{"compound": "Al4Ni3Ru2Ti", "space_group": "P4mm, No. 99", "method": "SevenNet-l3i5 (machine-learned potential)", "remark": "without LO-TO splitting", "ω_max(Γ) [cm-1]": 440}
{"compound": "Zn3SSeTe", "space_group": "Imm2, No. 44", "method": "DFT-PBEsol", "remark": "without LO-TO splitting", "ω_max(Γ) [cm-1]": 279}